First-principles data

When O9SnSr3Ti2 (#123) (-2.4% uniaxial strain along [001]) is calculated with MACE-MPA-0 (machine-learned potential), the volume is 12.6 Å³/atom.